Simulation summary

## diamond cubic Si, substitutional Te, charge +1, spin 1/2, about Td symmetry, nucleus: Te with 4 Si at 2.64 to 2.65 Å, part of the defect, 2.64 Å from the atom with the most spin
r2SCAN on HSE06 geometries results
remark: probably depends on the cell's size; sensitive to the k-mesh; the isotropic part lacks core polarization; in a test radical the isotropic part was over 25% off the all-electron value
isotropic ¹²⁵Te hyperfine coupling a: -3434 MHz
axial ¹²⁵Te hyperfine coupling b (A∥ = a + 2b): 0.00 MHz

## amorphous Ga-Zn oxide (Ga:Zn = 1:1), Zn atom (bonded to 4 O at 1.92 to 2.16 Å), defect-free, quenched sample 1
r2SCAN with semicore states results
remark: such values missed their lab check; a learned potential made the glass
QCC C_Q for Zn-67: 26.4 MHz

## Al(CH3)3 on Ge(111) with every top-layer Ge atom capped by one H, adsorbed as the whole molecule, 0.80 per square nanometre
RPBE-D3//r2SCAN+rVV10 results
remark: not checked against measurements
ΔE_ads relative to ½ Al2(CH3)6(g): -0.04 eV

## gaseous GaH2(tBu)
PBE0-D3(BJ) results
d_Ga-H (central atom-ligand bond): 1.563 Å
d_Ga-C (central atom-ligand bond): 1.985 Å
IAO atomic charge at the Ga center: 0.57 e
Bader charge of the central Ga atom: 1.20 e

## pristine W(110), methoxo(methyl)bis(methylcyclopentadienyl)hafnium adsorbed on a full inhibitor layer of butanethiol (bound by BuSH → C4H9* + S* + ½ H2; 2.7 per nm²), less one molecule per cell,, slab cell with a surface area of 1.48 nm²
rev-vdW-DF2//r2SCAN+rVV10 results
remark: not checked against measurements
molecular ΔE_ads (negative for binding): -0.96 eV

## otherwise bare Si(001)-2×1 with one Sn atom in the nearest like top site that isn't bonded to the site, reaction Cl* + H* → HCl(g) (recombinative desorption) at neighbouring atoms of two dimers in one row (Si-Cl and Si-H), lateral cell area of 2.36 nm²
HSE06-D3(BJ)//r2SCAN+rVV10 results
remark: not checked against measurements; a state with two lone dangling bonds may have a lower, spin-polarized form
ΔE to the non-interacting products (reaction energy): 2.64 eV
reaction energy, final state = products on the surface before desorption: 2.21 eV
E_des of the gaseous product: 0.44 eV

## rutile TiO2 with 2 Al for Ti and 1 O vacancy in 16 formula units, lowest arrangement found, (110) film at -2% biaxial strain, space group Fmm2, the ideal rutile cell's axes a ≤ b, single domain at 0 K and fixed strain
r2SCAN+rVV10 with PBEsol's Born charges and ε∞ results
remark: this method missed its lab check; the rutile cell can't hold a distortion that may lower it; for one orientation of the dopants; the cell is polar, so this may be a frozen ferroelectric's response; r2SCAN+rVV10 missed a lab check of how strain shifts anatase's soft mode; undoped rutile TiO2 comes out much too soft
polarisation response to a 1 MV/cm field normal to the film, in the more polarisable sense: 5.29 μC cm⁻²
energy density ∫E dP on charging to 1 MV/cm in the softer of the two out-of-plane directions: 2.93 J/cm³

## Mo (Im-3m), free-standing 1.01 nm diameter [100] nanowire, 16 atoms per repeat, 300 K, current along the wire
r2SCAN results
remark: not checked against measurements
ballistic electrical conductance for a chemical potential shift of -0.2 eV: 10.2 G₀
ballistic electrical conductance for a chemical potential shift of -0.1 eV: 14.4 G₀
ballistic electrical conductance for a chemical potential shift of +0.1 eV: 14.0 G₀
ballistic electrical conductance for a chemical potential shift of +0.2 eV: 16.6 G₀

## pristine Ru(0001), reaction [C4H10O3P]H* + MoCl5 → [C4H10O3P]MoCl4* + HCl at a full inhibitor layer of butylphosphonic acid (bound by BuPO3H2 → PC4H10O3* + ½ H2; 5.7 per nm²), 1.57 nm² surface unit cell, gas-phase pressure of 10 Pa
transition-state theory on rev-vdW-DF2//r2SCAN+rVV10 results
remark: not checked against measurements; each molecule is taken to wait as the bound ion; from a constrained structure, not a true saddle; the reference layer relaxed to a lower form; with estimated vibrations
log10 of the probability of reaction per gas-surface collision at 400 °C: -27.2

## HfO2 (Pca21), interstitial Ar
HSE06 results
shortest Ar–Hf bond length, q = +4: 2.43 Å
shortest Ar–O bond length, q = 0: 2.39 Å
shortest Ar–O bond length, q = -2: 2.39 Å

## CuAl2 (I4/mcm), N interstitial, p(NH3) = p(H2) = 1 bar, assuming no compound formation
RPBE on rescaled r2SCAN geometries results
remark: not checked against measurements; beyond the dilute limit, so only a formal value
log₁₀ ceq (dissolved N atoms per host atom, T = 100 °C): 4.5
log₁₀ ceq (dissolved N atoms per host atom, T = 400 °C): 2.8
log₁₀ ceq (dissolved N atoms per host atom, T = 800 °C): 2.2

## a-Si3N4 with an areal density of 4.3 per nm² for NH2 and 4.3 per nm² for NH, reaction [C2H2N3]* + HfCp(NMe2)3 → NMe2* + [C2H2N3]Hf(C5H5)(NMe2)2 (HfCp(NMe2)3 = (cyclopentadienyl)tris(dimethylamido)hafnium) at a full inhibitor layer of 1,2,4-triazole (bound by triazole + NH2* → C2H2N3* + NH3; 3.4 per nm²), slab cell with a surface area of 1.16 nm²
r2SCAN+rVV10 results
remark: not checked against measurements; its edge-sharing tetrahedra may be unusually reactive; one patch of a glass that a learned potential made; the separated products may be too high; the slab has a lower form
energy of the separated products relative to the separated reactants: -0.89 eV